DFT results

GaBi (P4/nmm), (001) surface, 4.7 Å film | GGA-PBEsol | surface energy: 0.3 J/m²
AlRu3 (Immm), (010) surface, film 4.3 angstroms in thickness | optB88-vdW (remark: doubtful: it includes the strain energy of another functional's geometry) | surface energy: 2.0 J/m²
ordered Cd0.5Hg0.5Te (P3m1), (11-20) surface, film 6.9 angstroms in thickness | PET-OMat-S (machine-learned potential) | surface energy: 0.1 J/m²
Si2CGe (P3m1), (11-20) surface, film 5.2 angstroms in thickness | GGA-PBE | surface energy: 0.5 J/m²
β-ZrSi (Cmcm), (001) surface, 9.4 Å film | GGA-PBE | surface energy: 1.8 J/m²
B2 RuTi (Pm-3m), (110) surface, film 6.5 angstroms in thickness | PET-MAD-S 1.6 (machine-learned potential) | surface energy: 2.9 J/m²
face-centered cubic lanthanum, (001) surface, film 5.1 angstroms in thickness | LDA (remark: doubtful: it includes the strain energy of another functional's geometry) | surface energy: 0.9 J/m²
AlInSc2YN5 (Imm2), (010) surface, film 4.6 angstroms in thickness | r²SCAN | surface energy: 1.0 J/m²
w-indium(III) nitride, (11-20) surface, film 3.5 angstroms in thickness | MACE-MPA-0+D3(BJ) (machine-learned potential) | surface energy: 1.3 J/m²
FeSb (P63/mmc), (10-10) surface, 3.4 Å film | GGA-PBEsol | surface energy: 1.2 J/m²
ordered Sc0.5Al0.5N (R3m), (11-20) surface, film 8.2 angstroms in thickness | GGA-PBE | surface energy: 1.4 J/m²
IrCu5 (C2/m), (100) surface, 6.3 Å film | PET-OMat-S (machine-learned potential) | surface energy: 1.6 J/m²
Mg3Pb2SnSe6 (C2/m), (010) surface, film 12.4 angstroms in thickness | MACE-MPA-0 (machine-learned potential) | surface energy: 0.3 J/m²
MgAu2PbSn2 (R3m), (11-20) surface, 4.6 Å film | r²SCAN (remark: doubtful: it includes the strain energy of another functional's geometry) | surface energy: 0.6 J/m²
B2 cobalt aluminide, (110) surface, film 6.0 angstroms in thickness | r²SCAN (remark: doubtful: it includes the strain energy of another functional's geometry) | surface energy: 2.5 J/m²
BiMg3 (Pm-3m), (111) surface, film 15.8 angstroms in thickness | PBE+D3(BJ) (remark: doubtful: it includes the strain energy of another functional's geometry) | surface energy: 0.7 J/m²
ordered Ga0.8Al0.2As (Imm2), (100) surface, film 4.0 angstroms in thickness | r²SCAN | surface energy: 0.6 J/m²
InGaAlAs3 (P3m1), (11-20) surface, 8.3 Å film | GGA-PBE | surface energy: 0.5 J/m²
Sr4Bi2O (I4/mmm), (100) surface, 12.6 Å film | GGA-PBEsol (remark: doubtful: it includes the strain energy of another functional's geometry) | surface energy: 0.9 J/m²
ordered Cd0.2Zn0.8S (R3m), (11-20) surface, film 5.8 angstroms in thickness | LDA (remark: doubtful: it includes the strain energy of another functional's geometry) | surface energy: 0.7 J/m²
Cu5Zn2 (C2/m), (001) surface, 17.5 Å film | LDA (remark: doubtful: it includes the strain energy of another functional's geometry) | surface energy: 2.4 J/m²
MnLi2O2 (P-3m1), (0001) surface, film 10.5 angstroms in thickness | MACE-MPA-0 (machine-learned potential) | surface energy: 0.5 J/m²
AlInScN3 (P3m1), (11-20) surface, film 4.7 angstroms in thickness | GGA-PBEsol | surface energy: 2.5 J/m²
Pt3Li2B (P4_332), (001) surface, film 10.1 angstroms in thickness | BLYP (remark: doubtful: it includes the strain energy of another functional's geometry) | surface energy: 1.1 J/m²
AlGaInBSb4 (Cm), (010) surface, film 4.3 angstroms in thickness | GGA-PBE | surface energy: 0.3 J/m²
TiNbCN (R3m), (11-20) surface, 9.3 Å film | optB86b-vdW (remark: doubtful: it includes the strain energy of another functional's geometry) | surface energy: 3.2 J/m²
HfNb2 (P-3m1), (11-20) surface, 7.1 Å film | r2SCAN+rVV10 (remark: doubtful: it includes the strain energy of another functional's geometry) | surface energy: 2.2 J/m²
Sn8AuNi (C222), (010) surface, film 17.5 angstroms in thickness | GGA-PBE | surface energy: 0.3 J/m²
NiSi (Pmmn), (001) surface, 14.0 Å film | GGA-PBEsol | surface energy: 2.1 J/m²
TaWN2 (Imm2), (100) surface, 4.4 Å film | vdW-DF (remark: doubtful: it includes the strain energy of another functional's geometry) | surface energy: 2.6 J/m²
IrO2 (P42/mnm), (100) surface, 4.5 Å film | GGA-PBEsol | surface energy: 2.1 J/m²
NiPtSi2 (P4mm), (110) surface, film 6.9 angstroms in thickness | revPBE (remark: doubtful: it includes the strain energy of another functional's geometry) | surface energy: 0.7 J/m²